DFT results

- PbBa2O2S2 (space group #11): HSE06 computed smallest direct gap 2.384 eV
- TlF (space group #63): M05-2X computed smallest direct gap 5.072 eV